Calculated properties

- amorphous InGaZnO4 of low density (5.24 g/cm³), Ga atom (with a share of the trapped electrons; neighbours O at 1.86, 1.89 and 1.95 Å; nearest metal Ga at 2.58 Å; 1.44 Å from the defect) at an O vacancy holding one H (charge -1; as H on metal; the missing O was bonded to 2 Ga and 1 Zn; nearest metals Ga at 1.4 Å, Ga at 1.4 Å, Zn at 1.9 Å, Ga at 3.8 Å and In at 3.8 Å): r²SCAN ΔSCF (remark: not checked against measurements; a learned potential made the glass; metals trap two of the electrons, and in HSE06 such forms are almost never as stable as charge +1; without the cell's charged background, about 0.2 eV higher per unit of positive charge) core-electron binding energy shift ΔCEBE of Ga 2p from the Ga mean in the defect-free film -0.41 eV
- amorphous form of Ga2O3, Ga atom (with a share of the trapped electrons; neighbours O at 1.85, 1.93, 2.04 and 2.12 Å; nearest metal Ga at 2.48 Å; 2.69 Å from the defect) at interstitial H (charge -1; as a hydroxyl; nearest metals Ga at 2.4 Å, Ga at 2.7 Å, Ga at 3.6 Å, Ga at 3.7 Å and Ga at 3.7 Å): HSE06 ΔSCF on r²SCAN geometries (remark: not checked against measurements; a learned potential made the glass; metals trap two of the electrons, and in HSE06 such forms are almost never as stable as charge +1; without the cell's charged background, about 0.2 eV higher per unit of positive charge) core-electron binding energy shift ΔCEBE of Ga 2p from the Ga mean in the defect-free film -0.67 eV
- amorphous mixed oxide of indium, gallium and zinc in the atomic proportions 1:3:2, Ga atom (with a share of the trapped electrons; neighbours O at 1.86, 1.97, 1.99 and 1.99 Å; nearest metal In at 2.78 Å; 1.85 Å from the defect) at an O vacancy (charge 0; the missing O was bonded to 2 In and 1 Ga; nearest metals In at 1.6 Å, Ga at 1.9 Å, In at 2.0 Å, Ga at 3.2 Å and Ga at 3.2 Å): r²SCAN ΔSCF (remark: not checked against measurements; a learned potential made the glass) core-electron binding energy shift ΔCEBE of Ga 2p from the Ga mean in the defect-free film 0.25 eV
- amorphous mixed oxide of indium, gallium and zinc in the atomic proportions 2:1:1, Ga atom (neighbours O at 1.82, 1.85 and 1.92 Å; H at 1.61 Å; nearest metal Zn at 2.79 Å; 1.61 Å from the defect) at an O vacancy holding one H (charge +1; as H on metal; the missing O was bonded to 1 Ga and 2 Zn; nearest metals Ga at 1.9 Å, Zn at 2.0 Å, Zn at 2.8 Å, Zn at 3.0 Å and Zn at 3.3 Å): LAK ΔSCF on r²SCAN geometries (remark: not checked against measurements; a learned potential made the glass; without the cell's charged background, about 0.2 eV higher per unit of positive charge) core-electron binding energy shift ΔCEBE of Ga 2p from the Ga mean in the defect-free film 0.59 eV